First-principles data

Al1 Mn1 Zr1 (space group Imma) by r²SCAN → magnetic moment 0.8 μB per atom
Ti2 V5 W5 (space group P3m1) by r²SCAN → magnetic moment 0.3 μB per atom
Ge3 Ir1 Mn2 Sc3 (space group Amm2) by r²SCAN → magnetic moment 0.0 μB per atom
Ca1 Mn2 O10 P2 (space group Fddd) by r2SCAN+U → magnetic moment 0.0 μB per atom